Simulation summary

Crystal; Symmetry; Theory; Remark; Result; measured
yttrium rhenium oxide Y3ReO7; C2221; r²SCAN and HSE06; signs depend on the cell's orientation; "piezoelectric charge constant (d14) -0.4 pC/N; piezoelectric charge constant (d25) 0.5 pC/N; piezoelectric charge constant (d36) 0.9 pC/N"; -
strontium titanium molybdenum oxide Sr3TiMo2O9; C2; r²SCAN+U and PBEsol+U; signs depend on the cell's orientation; "piezoelectric charge constant (d14) -1.5 pC/N; piezoelectric charge constant (d16) 3.7 pC/N; piezoelectric charge constant (d21) -0.2 pC/N; piezoelectric charge constant (d22) 2.6 pC/N; piezoelectric charge constant (d23) -0.4 pC/N; piezoelectric charge constant (d25) 0.0 pC/N"; -
V5O12; C2; r²SCAN+U and HSE06; signs depend on the cell's orientation; "piezoelectric charge constant (d34) -16.0 pC/N; piezoelectric charge constant (d36) 15.5 pC/N"; -
defect chalcopyrite Ga2HgSe4; -; r²SCAN+rVV10 and r²SCAN; signs depend on the cell's orientation; "piezoelectric charge constant (d14) 8.4 pC/N; piezoelectric charge constant (d15) -4.2 pC/N; piezoelectric charge constant (d31) -1.4 pC/N; piezoelectric charge constant (d36) 8.4 pC/N"; -
Cu2BeSnTe4; I-4; r²SCAN+rVV10 and r²SCAN; signs depend on the cell's orientation; "piezoelectric charge constant (d14) 0.5 pC/N; piezoelectric charge constant (d15) -1.6 pC/N; piezoelectric charge constant (d31) -0.5 pC/N; piezoelectric charge constant (d36) -2.4 pC/N"; -
nickel tantalum oxide NiTa2O6; P321; r²SCAN+U and HSE06; signs depend on the cell's orientation; "piezoelectric charge constant (d11) 0.3 pC/N; piezoelectric charge constant (d14) 6.0 pC/N"; -
copper indium gallium sulfide Cu2InGaS4; I-42m; r²SCAN; signs depend on the cell's orientation; "piezoelectric charge constant (d14) -5.4 pC/N; piezoelectric charge constant (d36) -2.3 pC/N"; -
sodium tin nitride NaSnN; P63mc; r²SCAN+rVV10 and r²SCAN; signs depend on the cell's orientation; "piezoelectric charge constant (d15) 23.3 pC/N; piezoelectric charge constant (d31) 0.1 pC/N; piezoelectric charge constant (d33) 3.2 pC/N"; -
magnesium manganese nitride Mg2MnN3; Cmc21; r²SCAN and HSE06; signs depend on the cell's orientation; "piezoelectric charge constant (d15) 2.7 pC/N; piezoelectric charge constant (d24) 1.2 pC/N; piezoelectric charge constant (d31) 60.8 pC/N; piezoelectric charge constant (d32) 89.2 pC/N; piezoelectric charge constant (d33) -210 pC/N"; -
Co3FeO16P4; Pm; r²SCAN+U and HSE06; signs depend on the cell's orientation; "piezoelectric charge constant (d11) 1.2 pC/N; piezoelectric charge constant (d12) 0.0 pC/N; piezoelectric charge constant (d13) -0.3 pC/N; piezoelectric charge constant (d15) 1.6 pC/N; piezoelectric charge constant (d24) -1.8 pC/N; piezoelectric charge constant (d26) -1.3 pC/N"; -
bismuth titanium oxide Bi12TiO20; I23; r²SCAN; signs depend on the cell's orientation; piezoelectric charge constant (d14) 52.7 pC/N; piezoelectric coefficient d14 48 pC/N (sillenite, single crystal)
chromium titanium vanadium selenide CrTiVSe4; Cm; r²SCAN and PBEsol+U; signs depend on the cell's orientation; "piezoelectric charge constant (d31) 0.2 pC/N; piezoelectric charge constant (d32) 2.2 pC/N; piezoelectric charge constant (d33) -0.8 pC/N; piezoelectric charge constant (d35) 0.8 pC/N"; -
cinnabar-type HgO; -; r²SCAN+rVV10 and r²SCAN; signs depend on the cell's orientation; "piezoelectric charge constant (d11) -0.3 pC/N; piezoelectric charge constant (d14) -0.9 pC/N"; -
Zn4P6N12S; I-43m; r²SCAN; signs depend on the cell's orientation; piezoelectric charge constant (d14) 1.1 pC/N; -
F6GeTe2Zn3; C2; r²SCAN; signs depend on the cell's orientation; "piezoelectric charge constant (d14) 6.7 pC/N; piezoelectric charge constant (d16) 14.7 pC/N; piezoelectric charge constant (d21) 7.2 pC/N; piezoelectric charge constant (d22) -2.9 pC/N; piezoelectric charge constant (d23) -1.5 pC/N; piezoelectric charge constant (d25) -1.0 pC/N"; -
C2LaNaO6; Pmc21; r²SCAN; signs depend on the cell's orientation; "piezoelectric charge constant (d15) -3.0 pC/N; piezoelectric charge constant (d24) 0.8 pC/N; piezoelectric charge constant (d31) -1.5 pC/N; piezoelectric charge constant (d32) 0.3 pC/N; piezoelectric charge constant (d33) 1.5 pC/N"; -
FMgMn5O7; R3m; r²SCAN+U and HSE06; signs depend on the cell's orientation; "piezoelectric charge constant (d15) -5.1 pC/N; piezoelectric charge constant (d22) -1.5 pC/N; piezoelectric charge constant (d31) 0.1 pC/N; piezoelectric charge constant (d33) -0.9 pC/N"; -
Zr4O5N2; I4cm; r²SCAN; signs depend on the cell's orientation; "piezoelectric charge constant (d15) 2.3 pC/N; piezoelectric charge constant (d31) 0.2 pC/N; piezoelectric charge constant (d33) -0.1 pC/N"; -
HO3PSn; Cc; r²SCAN+rVV10 and r²SCAN; signs depend on the cell's orientation; "piezoelectric charge constant (d11) 6.2 pC/N; piezoelectric charge constant (d12) -3.0 pC/N; piezoelectric charge constant (d13) 7.8 pC/N; piezoelectric charge constant (d15) 10.0 pC/N; piezoelectric charge constant (d24) 9.9 pC/N; piezoelectric charge constant (d26) -16.6 pC/N"; -
calcium silver fluoride CaAg2F8; I422; r²SCAN; signs depend on the cell's orientation; piezoelectric charge constant (d14) -1.7 pC/N; -
SrCaNiWO6; Pc; r²SCAN+U and HSE06; signs depend on the cell's orientation; "piezoelectric charge constant (d31) 0.7 pC/N; piezoelectric charge constant (d32) -1.2 pC/N; piezoelectric charge constant (d33) 0.3 pC/N; piezoelectric charge constant (d35) -1.1 pC/N"; -
barium silver hafnium sulfide BaAg2HfS4; I222; r²SCAN+rVV10 and r²SCAN; signs depend on the cell's orientation; "piezoelectric charge constant (d14) 9.9 pC/N; piezoelectric charge constant (d25) 27.3 pC/N; piezoelectric charge constant (d36) 6.6 pC/N"; -
Mo3S6Se2W; P-6m2; r²SCAN+rVV10 and r²SCAN; signs depend on the cell's orientation; piezoelectric charge constant (d22) 0.2 pC/N; -
N2OSrW; Pca21; r²SCAN; signs depend on the cell's orientation; "piezoelectric charge constant (d15) -11.4 pC/N; piezoelectric charge constant (d24) -6.5 pC/N; piezoelectric charge constant (d31) 10.9 pC/N; piezoelectric charge constant (d32) 8.4 pC/N; piezoelectric charge constant (d33) -49.6 pC/N"; -